DFT results

With PBE, we obtain for a neutral In vacancy in InGa2AlO6 in R3 (40-atom cell) a cell spin magnetic moment of 3 μB and a largest on-site spin moment of 0.508 μB.